bare Si(100), with buckled dimers (p(2×2)), reaction ZrCl4 → ZrCl3* + Cl* (dissociative adsorption), 1.18 nm² cell
functional: r2SCAN+rVV10
remark: not checked against measurements
adsorption energy E_ads of the reactant (negative = exothermic): -1.76 eV
reaction energy ΔEr with respect to the isolated reactants: -1.71 eV
reaction energy (from the separated reactants to the product, at the best site found): -2.39 eV